VAu$_4$ (I4/m, No. 87) was studied in r2SCAN meta-GGA, where its elastic constant C$_{16}$ equals -2.5 GPa.